First-principles data

- Zr<sub>3</sub>As (#223): PBEsol (remark: doubtful) electron-phonon coupling constant λ 1.656, electrons' mean free path at 300 K 0.943 nm
- HfNiTi<sub>2</sub>Si<sub>4</sub> (#6): r2SCAN electron-phonon coupling constant λ 0.631, electrons' mean free path at 300 K 2.702 nm
- Zr<sub>2</sub>AuAg (#47), lattice parameters set to Zr<sub>2</sub>AuZn values: PBEsol electron-phonon coupling constant λ 0.741, electrons' mean free path at 300 K 3.728 nm
- In<sub>2</sub>NAs (#156), +3% (10-10) biaxial strain, out-of-plane dimension fixed: PBEsol electron-phonon coupling constant λ 0.290, electrons' mean free path at 300 K 9.395 nm
- CaYCd2 (Fm-3m): PBEsol electron-phonon coupling constant λ 0.374, electrons' mean free path at 300 K 6.717 nm
- Hf<sub>2</sub>Ti<sub>2</sub>CN<sub>3</sub> (#47): r2SCAN electron-phonon coupling constant λ 0.521, electrons' mean free path at 300 K 5.977 nm
- LaYGaAl (Amm2): r2SCAN electron-phonon coupling constant λ 0.400, electrons' mean free path at 300 K 3.485 nm
- α-WP<sub>2</sub>, +3.6% shear, axes [100] and [010]: PBEsol electron-phonon coupling constant λ 0.329, electrons' mean free path at 300 K 6.195 nm